First-principles data

the aqueous cleavage of the Si-O bond of Si(OSiH3)F2-OSiH3 (a cluster model of SiO2) by F⁻, 4 further explicit waters, etchant at 1 mol/L, associative path; r2SCAN-D4/SMD//B3LYP-D4 (remark: this method missed its lab check; the change with temperature is unreliable); log10 of the reaction rate per bond in 1/s from the Eyring equation at 80 °C with 1 M etchant: 7.2